DFT results

Calculations on W6AlGe [Pm-3] with r²SCAN (remark: without LO-TO splitting) yield a highest phonon wavenumber at q = 0 (without LO–TO splitting) of 353 cm⁻¹.
Calculations on SnMg4Se2Te3 [R3m] (-2% biaxial strain in the (0001) plane) with r²SCAN (remark: without LO-TO splitting) yield a highest phonon wavenumber at q = 0 (without LO–TO splitting) of 302 cm⁻¹.
Calculations on NiCeO3 [R-3c] with PET-OMat-S (machine-learned potential) (remark: not the ground state; without LO-TO splitting) yield a highest phonon wavenumber at q = 0 (without LO–TO splitting) of 558 cm⁻¹.
Calculations on BiLaK2S4 [P2/m] with r²SCAN (remark: without LO-TO splitting) yield a highest phonon wavenumber at q = 0 (without LO–TO splitting) of 259 cm⁻¹.